1. alpha-quartz SiO<sub>2</sub>, zirconium–oxygen defect pair (Zr<sub>Si</sub>–O<sub>i</sub>), charge +1, spin 1/2, about C1 symmetry: HSE06 N↑ − N↓ summed over all O atoms 1.00 electrons, N↑ − N↓ summed over all Si atoms 0.01 electrons, N↑ − N↓ summed over all Zr atoms 0.00 electrons
2. a-In-Ga-Zn-O (In:Ga:Zn = 1:3:6) containing an O_i defect, at a site where it rests at charge 0 as a peroxide ion, with O bonded to Zn at 1.96 Å, Zn at 1.98 Å, and O bonded to Zn at 2.01 Å, Zn at 2.07 Å: r²SCAN (remark: a learned potential made the glass; not checked against measurements, and a related check on crystals missed; one site in one model; includes a lasting rearrangement of the glass) transition level (2-/0) above E<sub>v</sub> 0.57 eV
3. gaseous AlCl3(CO), name: carbonyltrichloroaluminium: G0W0@ωB97X-D3(BJ)//ωB97X-D3(BJ) BE of occupied level 1 (levels counted from the highest, degeneracies grouped) 11.7 eV
4. bixbyite In<sub>2</sub>O<sub>3</sub>(111) fluorinated to 3.4 bridge-bonded F atoms nm⁻², O atom (in C5H7O2; bonded to C, and to In of the surface; one of 2 alike) of reacted acetylacetone (enol) (split into C5H7O2 (on In) and H (on O)), coverage 0.56 per nm²: PBEsol ΔSCF on r2SCAN+rVV10 geometries (remark: not checked against measurements; other products may be lower) O 1s binding energy minus that of O bonded to C in gaseous acetylacetone -0.42 eV
5. CH<sub>2</sub>CHCH<sub>2</sub>-precovered Ru(0001) (2.9 CH<sub>2</sub>CHCH<sub>2</sub> per nm²) with adsorbed HI, 1.02 nm² cell: r2SCAN+rVV10//rev-vdW-DF2 (remark: the same calculation in rev-vdW-DF2 missed its lab check on clean surfaces; an adsorbed state may be short-lived) shift in adsorption energy vs. the clean surface (positive if weaker) -0.03 eV
6. Ge(100)-(2×1):H,OH (one of each per dimer, OH at the same end of every dimer in a row), band of the rock of CH3 bonded to C (mixed with the rock of CH3 bonded to N; C-C stretch of CH3 bonded to C; the higher in wavenumber of 2 such; 4 modes per cell) at the reacting site after the step O-H* + Hf(NEtMe)4 → O-Hf(NEtMe)3* + HNEtMe, 1.3 nm² cell: r2SCAN+rVV10 (remark: the product may have lower forms) portion of the band attributable to the stated motion 35 %
7. amorphous HfO2 with 6.7 OH per nm², surface Hf atom (bonded to 6 O, and to Cl of the adsorbate; 3.3 Å below the adsorbate-free surface's top heavy atom) beside intact adsorbed GaCl3, coverage 0.84 per nm²: HSE06 ΔSCF on r2SCAN+rVV10 geometries (remark: its lab check passed, but had no case like this; one small patch, and a learned potential made the glass; its calibration, in a metal, may not carry over; a bond of the surface opens; less sure for a transition metal in a compound) Hf 4f7/2 core ionization energy (relative to the vacuum level of the surface with no adsorbate, calibrated using one experimental peak) 20.82 eV
8. N dopant at a symmetric tilt grain boundary in bcc W (Σ17, boundary plane (530), rotation axis [001]), 1.14 solute atoms per nm²: PBEsol (remark: the same calculation in r2SCAN missed its lab check) most negative segregation energy among the sites, from the most stable site in bulk W (negative = attractive) -2.49 eV